Simulation summary

compound & system & method & remark & result \\
\hline
amorphous In-Ga oxide (In:Ga = 1:2) & In atom (neighbours O at 2.08, 2.08, 2.11, 2.12 and 2.24 Å; nearest metal Ga at 2.91 Å; 2.49 Å from the defect) at an O vacancy (charge +2; the missing O was bonded to 2 In and 1 Ga; nearest metals Ga at 2.2 Å, In at 2.5 Å, Ga at 2.5 Å, In at 2.9 Å and In at 3.5 Å) & HSE06 on r²SCAN geometries & such values missed their lab check, which had only other elements; a learned potential made the glass; the sign means little, as η is near 1 & nuclear quadrupole interaction constant C_Q(¹¹⁵In) -219 MHz; quadrupole asymmetry parameter η 0.90 \\
amorphous In-Zn oxide (In:Zn = 1:2) & Zn atom (neighbours O at 1.95, 1.97 and 1.98 Å; H at 1.65 Å; nearest metal In at 2.87 Å; 1.64 Å from the defect) at interstitial H (charge -1; as H on metal; nearest metals Zn at 1.6 Å, In at 2.2 Å, Zn at 2.4 Å, Zn at 3.1 Å and In at 3.3 Å) & HSE06 on r²SCAN geometries & such values missed their lab check; a learned potential made the glass; usually not the lowest form at this charge & nuclear quadrupole coupling constant C_Q of ⁶⁷Zn -13.0 MHz; quadrupole asymmetry parameter η 0.64 \\
(001)-oriented monoclinic HfO$_{2}$ after surface hydroxylation (7.6 × 10¹⁴ OH/cm² in bridging sites) & Hf atom (in C2H6HfN; bonded to N, and to 4 O of the surface) of the adsorbed product of the step O-H* + (O)2Hf(NMe2)2* → (O)3Hf(NMe2)* + HNMe2 (earlier: Hf(NMe2)4 binds at O-H and loses NMe2 as HNMe2, then the grafted group loses NMe2 as HNMe2 to another O-H), coverage 0.95 per nm² & PBEsol ΔSCF on r²SCAN+rVV10 geometries & its lab check passed, but had no case like this; its calibration, in a metal, may not carry over; the product may have lower forms; less sure for a transition metal in a compound & BE(Hf 4f7/2) relative to E$_{vac}$ of the surface prior to adsorption (single-line experimental calibration) 20.14 eV \\
exchange reaction Al(CH$_{3}$)$_{2}$Cl(g) + TiCl$_{4}$(g) → Al(CH$_{3}$)Cl$_{2}$(g) + Ti(CH$_{3}$)Cl$_{3}$(g) & - & transition-state theory with Eckart tunneling on PBE0-D3(BJ)//ωB97X-D3(BJ) & not checked against measurements; part of the path wasn't followed, so the barrier may be higher; overstated, as the saddle lies below the reactants & log₁₀ of the rate coefficient in cm³ molecule⁻¹ s⁻¹ at 100 °C in the high-pressure limit -14.9; log₁₀ of the rate coefficient in cm³ molecule⁻¹ s⁻¹ at 200 °C in the high-pressure limit -14.9; log₁₀ of the rate coefficient in cm³ molecule⁻¹ s⁻¹ at 300 °C in the high-pressure limit -14.8; log₁₀ of the rate coefficient in cm³ molecule⁻¹ s⁻¹ at 400 °C in the high-pressure limit -14.7 \\
initially bare TiN(100), after adsorbing 8.4 I per nm² & 0.71 nm² cell & RPBE//r²SCAN+rVV10 & - & surface work function 4.79 eV; Φ(modified) − Φ(unmodified) 2.15 eV \\
elemental silicon (Si) & Te–Ga complex (Te$_\text{Si}$–Ga$_\text{Si}$), charge 0, spin 1/2, about C3v symmetry, nucleus: Si with 3 Si at 2.33 to 2.34 Å and 1 Te at 2.62 Å, with the most spin, mean of 3 alike & PBEsol on HSE06 geometries & the cell is far too small for this state; sensitive to the k-mesh & local spin population from Voronoi analysis 0.062 electrons \\
F adatom defect in free-standing monolayer WTe$_{2}$ (2H phase) & - & HSE06 & not checked against measurements & binding energy of the free neutral atom to the sheet (positive if bound) 1.85 eV \\
the reaction N2O* → NO* + N* on Ir(111) precovered with 3.1 acac per nm² & 1.61 nm² cell, acac: acetylacetonate & r²SCAN+rVV10//rev-vdW-DF2 & the same calculation in rev-vdW-DF2 missed its lab check on clean surfaces' barriers; the layer has a lower arrangement that the search missed; the barrier may be far too high, as the path may not begin at the reactant's lowest pose; the search may have missed a lower arrangement of the layer & apparent activation barrier, referenced to the gas-phase reactant -0.08 eV \\
amorphous phase of In-Ga-Zn-O with 1:1:2 cation stoichiometry & Ga atom (bonded to 4 O; 3.18 Å from the defect) at two interstitial H from a split H2 (charge 0; as one H on metal and a hydroxyl; the metals nearest to either H are Zn at 1.6 Å, Zn at 2.5 Å, In at 2.6 Å, In at 2.6 Å and In at 2.8 Å) & LAK on r²SCAN geometries & such values missed their lab check; a learned potential made the glass & C_Q(⁷¹Ga) 22.7 MHz \\
H$_{3}$PO$_{4}$-induced splitting of SiF$_{3}$-OSi(OH)$_{3}$ (SiO$_{2}$ model cluster) at its Si–O bond under aqueous conditions & 1 further explicit water, etchant at 1 mol/L, associative path & r²SCAN-D4/SMD//B3LYP-D4 & this method missed its lab check; no saddle was found, so a constrained structure stands in for it & Gibbs free energy change at 25 °C from the separated reactants to transition state 1 (Si-O bond-forming step) 12.2 kJ/mol \\
interstitial H near the interface of HfO2/SiO2 on Si(110) & 1.2 Å into the Si from interface 1, the upper (110) face of Si against SiO2, bonded to 1 O at charge +1, bonded to 1 Si at charge -1 & HSE06 & one site in one model; a metastable level; its depth differs with its charge; this method missed its lab check; includes rebonding & energy level above the valence band of silicon for a vertical change of charge state from 0 to +1 0.53 eV; structural relaxation energy after vertical charging, q = 0 to q = +1 0.39 eV; mass-weighted distortion ΔQ (+1/0) 7.0 amu^½ Å \\
hydroxylated α-Al2O3(0001), with 15.3 bridging OH per nm² & band of the bend of CH bonded to two C and Ru (the 4th highest in wavenumber of 5 such; 2 modes per cell) at the reacting site after the step O-H* + RuCp2 → O-Ru(C5H5)* + CpH, 1.4 nm² cell & PBEsol & such values missed their lab check in r2SCAN+rVV10; the product may have lower forms & ω$_{harm}$ (intensity-weighted mean) 847 1/cm \\